Calculations on trigonal CuInZrTe$_{4}$ in P3m1, no. 156 with r2SCAN+rVV10 yield a mean atomic volume of 30.7 Å3/atom. Calculations on rhombohedral Ti$_{2}$W$_{13}$Mn in R-3m, no. 166 with r2SCAN meta-GGA yield a net spin moment of 0.07 μB/atom. Calculations on triclinic LiSc$_{2}$Cr$_{3}$O$_{6}$(CO$_{3}$)$_{2}$ in P-1, no. 2 with r2SCAN meta-GGA (remark: the magnetic order is undecided) yield a maximum local magnetic moment of 2.34 μ_B, a μ_0M_s of 0.00 T and an energy of the lowest non-ferromagnetic order relative to the ferromagnetic state of -115 meV per magnetic atom. Calculations on orthorhombic V$_{4}$Sb$_{5}$ in Pmma, no. 51 with r2SCAN+rVV10 yield a mean atomic volume of 22.0 Å3/atom.